Simulation summary

formula, symmetry, functional, remark, "E_mix (ref. ZrB2 and ZrAl2, both P6/mmm) [meV atom⁻¹]"
Zr4AlB7, P-6m2, DFT-HSE06, doubtful: the cell and its end members may not have kept one structure, 165.9
Zr4Al5B3, P-6m2, DFT-PBEsol, doubtful: the cell and its end members may not have kept one structure, 294.5